First-principles data

* Sr2NpTiO6 (C2/m), Np-237 Moessbauer spectrometry: r²SCAN Np IS vs. NpAl2 -13 mm/s